Calculated properties

formula; symmetry; case; theory; remark; result
normal spinel Al2MgO4; -; point defect Cu_i; r2SCAN; "the spin is unsure; a lower state may be missing"; "no. of unpaired electrons for defect charge +3 2; no. of unpaired electrons for defect charge +2 1; no. of unpaired electrons for defect charge +1 0.0; no. of unpaired electrons for defect charge 0 1; no. of unpaired electrons for defect charge -1 0.0"
bare NiAl(110); -; "C atom (bonded to 3 H and C; one of 2 alike) of intact adsorbed AlMe2(OiPr), coverage 1.08 per nm²"; PBEsol ΔSCF on r²SCAN+rVV10 geometries; not checked against measurements; core-level C 1s binding-energy shift (relative to C bonded to 3 H and C in gaseous AlMe2(OiPr), after adding the adsorbate-free surface's work function) -0.96 eV
rutile SnO2; P42/mnm; Ga on Sn's site, in its lowest form at each charge; DD-r²SCAN; "the supercell may bias an open shell's anisotropy; not checked against measurements"; "algebraically smallest eigenvalue of Pij, the elastic dipole tensor, in the 0 charge state (positive if the crystal expands) -10.2 eV; intermediate principal elastic dipole component, charge 0 (sign convention: positive = expansive) -6.7 eV; largest eigenvalue of the defect force-dipole tensor at charge 0 (positive when the defect expands the lattice) 2.6 eV"
oxygen vacancy in amorphous indium–gallium–zinc oxide (In:Ga:Zn atomic ratio 10:1:1); -; 177-atom cell, configuration 7, Fermi energy at the conduction band edge, ½O2 reference; HSE06 (relaxed in HSE06); "a learned potential made the glass; not checked against measurements"; "formation energy at the most stable site in charge state +2 1.47 eV; formation energy at the most stable site in charge state 0 2.05 eV"
the gas-phase ion-pair formation e⁻ + SnMe(OMe) → SnMe⁺ + OCH3⁻ + e⁻; -; -; PBE0-D3(BJ)//ωB97X-D3(BJ); not checked against measurements; thermochemical threshold at 0 K 8.59 eV
parallel bilayer WSe2 on the sliding pathway with initial state AbA BcB and final state AbA CaC; -; -2% in-plane biaxial strain, sites labeled bottom to top, uppercase for anions and lowercase for cations; r²SCAN+rVV10; not checked against measurements; "maximum interlayer shear stress 393 MPa; monolayer C11^2D 153.5 N/m; monolayer C12^2D 28.9 N/m"
In-Ga-O in the amorphous phase (In:Ga at. ratio 1:1); -; 108 O atoms, quenched structure 1, no defects; r2SCAN; "such values missed their lab check; a learned potential made the glass"; "average absolute nuclear quadrupole coupling constant C_Q of ¹⁷O across all sites 4.12 MHz; mean absolute ¹⁷O quadrupolar coupling constant C_Q over the 68 sites coordinated by 3 metal atoms 4.99 MHz; mean absolute ¹⁷O quadrupolar coupling constant C_Q over the 40 sites coordinated by 4 metal atoms 2.63 MHz"
P adatom on Cu(111); -; 2.0 phosphorus atoms per square nanometre, energetically most favourable site; rev-vdW-DF2; -; "P height above the topmost atoms of the clean surface 1.64 angstrom; P–Cu nearest-neighbour distance 2.23 angstrom; partial charge on P from Bader analysis -0.20 e"